DFT results

At the rev-vdW-DF2 level, the reaction Si(CH3)2* → SiCH3* + CH3* on Al-terminated θ-CuAl2(001) (remark: this method missed its lab check) shows an ETS − EIS, with the adsorbed reactant as initial state of 0.96 eV.
According to RPBE//rev-vdW-DF2, CH3OH(ads) → CH3O(ads) + H(ads) on the Rh(111) surface has an ETS − EIS, with the adsorbed reactant as initial state of 0.93 eV and an apparent activation barrier, referenced to the gas-phase reactant of 0.91 eV.
According to r2SCAN+rVV10//rev-vdW-DF2, the elementary step cyclo[C(CH2CH3)CH2CH2CH2CH]* → cyclo[C(CH2CH3)CH2CH2CHCH]* + H* on the Ru(10-11) surface (remark: the same calculation in rev-vdW-DF2 missed its lab check) has an ETS − EIS, with the adsorbed reactant as initial state of 0.19 eV and an apparent activation barrier, referenced to the gas-phase reactant of -1.86 eV.
According to r2SCAN+rVV10//rev-vdW-DF2, the reaction AlHI* → AlH* + I* on Al/Ir-terminated IrAl(110) (remark: the same calculation in rev-vdW-DF2 missed its lab check; a bond is so stretched that an adsorbate may be little more than its pieces; the barrier may be far too high, as the path may not begin at the reactant's lowest pose; DFT didn't follow the whole path; the saddle is mainly another motion than the bond's breaking) has an ETS − EIS, with the adsorbed reactant as initial state of 0.91 eV.
According to optB88-vdW//rev-vdW-DF2, the reaction W((CH3)3CN)(N(CH3)2)2* → W((CH3)3CN)(N(CH3)2)* + N(CH3)2* on Si-terminated tetragonal WSi2(112) (remark: the same calculation in rev-vdW-DF2 missed its lab check; the barrier may be too low, as DFT didn't follow the whole path) has an ETS − EIS, with the adsorbed reactant as initial state of 0.13 eV.
At the rev-vdW-DF2 level, cleavage of adsorbed cyclo[CH(SiCl3)CHCHCHCH] into adsorbed cyclopentadienyl and adsorbed SiCl3 on the Si-terminated TaSi2(10-12) surface (remark: this method missed its lab check) shows an ETS − EIS, with the adsorbed reactant as initial state of 1.59 eV and an apparent activation barrier, referenced to the gas-phase reactant of 0.29 eV.
According to r2SCAN+rVV10//rev-vdW-DF2, the reaction SiI* → I* + Si* on Ni/Si-terminated NiSi(010) (axes b < a < c) (remark: the same calculation in rev-vdW-DF2 missed its lab check; the saddle is mainly another motion than the bond's breaking) has an ETS − EIS, with the adsorbed reactant as initial state of 0.36 eV.
According to optB88-vdW//rev-vdW-DF2, the surface reaction SiClF2(ads) → SiClF(ads) + F(ads) on C49-TiSi2(021) with Si termination (lattice parameters a < c < b) (remark: the same calculation in rev-vdW-DF2 missed its lab check) has an ETS − EIS, with the adsorbed reactant as initial state of 0.70 eV.
At the rev-vdW-DF2 level, the reaction MoCp(CO)(NO)* → MoCp(CO)* + NO* on Mo(321) (remark: this method missed its lab check; the barrier may be far too high, as the path may not begin at the reactant's lowest pose) shows an ETS − EIS, with the adsorbed reactant as initial state of 0.64 eV.
According to r2SCAN+rVV10//rev-vdW-DF2, the reaction cyclo[CH2CHCHCHCHCH]* → C6H6* + H* on Al-terminated γ-TiAl(110) (remark: the same calculation in rev-vdW-DF2 missed its lab check; the slab's lower magnetic state isn't used) has an ETS − EIS, with the adsorbed reactant as initial state of 0.75 eV.
At the RPBE//rev-vdW-DF2 level, the reaction CNH2(a) → CNH(a) + H(a) on δ-Ni2Si(100), Ni termination, b < a < c axis convention shows an ETS − EIS, with the adsorbed reactant as initial state of 0.95 eV.
At the rev-vdW-DF2 level, the reaction Rh(C2H4)F5* → RhF5* + C2H4* on Al/Rh-terminated RhAl(110) (remark: this method missed its lab check; only an estimate, as no saddle converged; further bonds break past the saddle) shows an ETS − EIS, with the adsorbed reactant as initial state of 1.09 eV.
According to optB88-vdW//rev-vdW-DF2, the reaction SiClF2* → SiF2* + Cl* on Si-terminated PtSi(011) (axes b < a < c) (remark: the same calculation in rev-vdW-DF2 missed its lab check) has an ETS − EIS, with the adsorbed reactant as initial state of 0.39 eV.
At the RPBE//rev-vdW-DF2 level, the reaction NH2* → NH* + H* on Si-terminated CoSi2(111) shows an ETS − EIS, with the adsorbed reactant as initial state of 1.52 eV.
At the optB88-vdW//rev-vdW-DF2 level, BBB(ads) → B2(ads) + B(ads) on the Ir(211) surface (remark: the same calculation in rev-vdW-DF2 missed its lab check; the saddle has no imaginary mode on a rigid slab; the surface itself rearranges; the barrier may be too low, as DFT didn't follow the whole path) shows an ETS − EIS, with the adsorbed reactant as initial state of 0.09 eV.
At the rev-vdW-DF2 level, the reaction WHCl4* → WCl4* + H* on W(110) (remark: this method missed its lab check) shows an ETS − EIS, with the adsorbed reactant as initial state of 0.44 eV.
At the r2SCAN+rVV10//rev-vdW-DF2 level, CH3CH2CH2C* → CH3CH2CHC* + H* on N/Ti-terminated TiN(100) (remark: the same calculation in rev-vdW-DF2 missed its lab check) shows an ETS − EIS, with the adsorbed reactant as initial state of 0.96 eV.
According to r2SCAN+rVV10//rev-vdW-DF2, the reaction Ta(NH3)F2* → Ta(NH2)F2* + H* on N-terminated ε-TaN(10-11) (remark: the same calculation in rev-vdW-DF2 missed its lab check) has an ETS − EIS, with the adsorbed reactant as initial state of 0.70 eV.
According to rev-vdW-DF2, Mo(NH2)F2* dissociation to Mo(NH)F2* and H* on the Mo/N termination of β-Mo2N(001) (remark: this method missed its lab check) has an ETS − EIS, with the adsorbed reactant as initial state of 1.13 eV.
At the optB88-vdW//rev-vdW-DF2 level, the reaction cyclo[CCHCHCHCH]* → CHCHCHCCH* on Al-terminated RuAl(100) (remark: the same calculation in rev-vdW-DF2 missed its lab check) shows an ETS − EIS, with the adsorbed reactant as initial state of 1.80 eV.
At the optB88-vdW//rev-vdW-DF2 level, the reaction SiCl3N(CH3)2* → N(CH3)2* + SiCl3* on Si-terminated MnP-type RhSi(011) (axes b < a < c) (remark: the same calculation in rev-vdW-DF2 missed its lab check; further bonds break past the saddle) shows an ETS − EIS, with the adsorbed reactant as initial state of 0.50 eV and an apparent activation barrier, referenced to the gas-phase reactant of -0.61 eV.